Simulation summary

rhombohedral Pt2RhLa (R-3m, #166) by r2SCAN -> field gradient Vzz (Pt) -21.6 ×10²¹ V/m², field gradient's asymmetry (Pt) 0.53
orthorhombic IrRu5Zr6 (Immm, #71) by r2SCAN -> field gradient Vzz (Ir) 1.66 ×10²¹ V/m², field gradient's asymmetry (Ir) 0.20, quadrupole coupling size (Ir) 32.7 MHz, highest NQR line (Ir) 16.4 MHz
orthorhombic HgRbICl2 (Pmmn, #59) by r2SCAN+rVV10 -> field gradient Vzz (Hg) 42.6 ×10²¹ V/m², field gradient's asymmetry (Hg) 0.66
tetragonal PtPdSr2 (P4/mmm, #123) by r2SCAN -> field gradient Vzz (Pt) -0.67 ×10²¹ V/m², field gradient's asymmetry (Pt) 0.00